First-principles data

tetragonal AuI (P4_2/ncm) by PBE+D3(BJ) -> lowest optical phonon at the zone centre (negative if imaginary) 18.63 cm⁻¹, mean electronic relative permittivity 7.612, long-wavelength refractive index (mean over directions) 2.759
hexagonal CsMgCl3, -0.75% uniaxial strain along [0001] by PBE -> mean electron mass 0.38 electron masses
TaSe2, sheet by MACE-MPA-0 (machine-learned potential) (remark: without LO-TO splitting) -> top optical phonon 247 cm⁻¹
triclinic Hf3ZrO8 (P1), -0.75% biaxial strain in the (001) plane by SCAN -> hole mass (harmonic mean over directions) 1.967 m_e
monoclinic TaNbC2 (C2/m) by PET-MAD-S 1.6 (machine-learned potential) -> energy of formation -0.72 eV per atom
willemite-II Si3N4 (I-43d), -4.5% biaxial strain in the (110) plane, other dimensions held by GFN1-xTB (tight binding) -> mean electron mass 0.68 electron masses [experiment: Si3N4 (amorphous): electron mass 0.5 m_e (film, approximate value)]
SnSi2O6 (C222) by PW91 (remark: doubtful) -> hole mass (harmonic mean over directions) 1.721 m_e
cubic K2TaNbO6 (Fm-3m), -2.4% biaxial strain in the (001) plane, other dimensions held by vdW-DF -> theoretical smallest direct gap 1.854 eV
Ge4SSe3 (Cc) by LDA -> hole mass (harmonic mean over directions) 0.614 m_e
RhNiCu (I4mm), +2% biaxial strain in the (001) plane by rSCAN -> density of states within about 0.2 eV of the Fermi level 0.945 states/eV per atom, mean Fermi velocity 3.523 10⁵ m/s, spin polarisation near the Fermi level -58.20 %, largest spin moment on one atom 0.824 μB
monoclinic Cd3Zn3S5Se (Cm), +1% biaxial strain in the (001) plane by PBEsol -> longest distance from Se to its first shell of neighbours 2.602 Å, strain normal to the (001) plane -0.958 %
Cs2HgF4 (I4/mmm), +3% biaxial strain in the (001) plane by MACE-MPA-0+D3(BJ) (machine-learned potential) -> energy relative to the unstrained cell 6.504 meV/atom, mean in-plane stress, positive in tension 1.454 GPa